DFT results

compound & case & theory & remark & segregation energy from a substitutional site in bulk Al3Sc (negative if bound) [eV] \\
\hline
substitutional P on the Sc sublattice at the L12 Al$_3$Sc Σ11[1-10](113) STGB & solute replacing Sc at 1.9 Å from the GB plane, coverage of 1 atom per 1.11 nm² & r²SCAN & not checked against measurements; the solute relaxes over 1 Å off that site & -0.46 \\